Simulation summary

SnHfMg4O8 (C2/m); r2SCAN; calculated density 5.327 g/cm3; average nearest-neighbor distance 2.021 Å; lattice parameter along the a axis 10.64 Å; b 6.058 Å; lattice constant c 6.234 Å; lattice parameter β (conventional cell) 125.9 degrees